Calculated properties

Task: estimate the DFT (PBE) result for monoclinic ZrTiH2 (Pm, #6) ((001) plane strained biaxially by +1.5%).
Answer: density of states within about 0.4 eV of the Fermi energy 0.656 states/eV per atom, strain energy per atom 3.129 meV atom⁻¹ and average in-plane normal stress (+ tensile, − compressive) 2.997 GPa

Task: estimate the DFT-LDA result for rhombohedral Li3Fe3PdO8 (R-3m, #166) ((0001) plane strained biaxially by -0.8%).
Answer: density of states within about 0.4 eV of the Fermi energy 0.680 states/eV per atom, spin polarisation near the Fermi level -2.19 % and max. atomic spin moment ms 3.646 μ_B

Q: What does revPBE give for Ta2WMoSi8 (Cmm2)?
A: The density of states within about 0.4 eV of the Fermi energy is 0.240 states/eV per atom.

Task: estimate the vdW-DF result for monoclinic Al3B5As8 (Cm, #8).
Answer: density of states within about 0.4 eV of the Fermi energy 0.070 states/eV per atom

Q: What does RPBE give for hexagonal W5Ge3 (P6_3/mcm, #193) ((0001) plane strained biaxially by +2.25%)?
A: The density of states within about 0.4 eV of the Fermi energy is 0.721 states/eV per atom.

Q: What does DFT-LDA give for Mn3SnN (R-3m) (+2.4% biaxial strain in the (0001) plane)?
A: The density of states within about 0.4 eV of the Fermi energy is 0.627 states/eV per atom and the max. atomic spin moment ms is 3.090 μ_B.
In experiments on unstrained Mn3SnN (T1 tetragonal (c/a > 1)), the ordered moment is 3.5 μB (for Mn, Mn(III) site, approximate, preliminary data, neutron diffraction).

Q: What does DFT (PBE) give for cubic Fe2Co21B6 (Fm-3m, #225)?
A: The density of states within about 0.4 eV of the Fermi energy is 1.062 states/eV per atom, the spin polarisation near the Fermi level is -51.19 % and the max. atomic spin moment ms is 2.816 μ_B.

Task: estimate the PBE+D3(BJ) result for trigonal Zr2WMoS8 (P3m1, #156) (-0.75% [1-100] uniaxial strain) (remark: doubtful).
Answer: density of states within about 0.4 eV of the Fermi energy 0.157 states/eV per atom

Q: What does DFT-LDA give for orthorhombic NbTi3Si8 (Pmm2, #25) (remark: doubtful: the average over energy may be far from the value at the Fermi level itself, and can even change the other way)?
A: The density of states within about 0.4 eV of the Fermi energy is 0.333 states/eV per atom.

Q: What does DFT (PBEsol) give for monoclinic Pt5S4 (P2_1/c, #14)?
A: The density of states within about 0.4 eV of the Fermi energy is 0.310 states/eV per atom.

Task: estimate the r2SCAN meta-GGA result for hexagonal Ag2V3S6Te (P-62m, #189) (+1.2% [1-100] uniaxial strain).
Answer: density of states within about 0.4 eV of the Fermi energy 0.437 states/eV per atom, strain energy per atom 0.983 meV atom⁻¹ and applied uniaxial stress (σ > 0 for tension) 1.622 GPa

Task: estimate the r2SCAN meta-GGA result for hexagonal ZrCo6Ge6 (P6/mmm, #191).
Answer: density of states within about 0.4 eV of the Fermi energy 0.626 states/eV per atom